AlLa3Te7Ti (P6_3)
functional: r²SCAN
formation enthalpy: -1.45 eV/atom

AsCdP3Si2Zn (P1)
functional: r²SCAN
mass density: 4.04 g/cm3
atomisation energy per atom: 3.42 eV/atom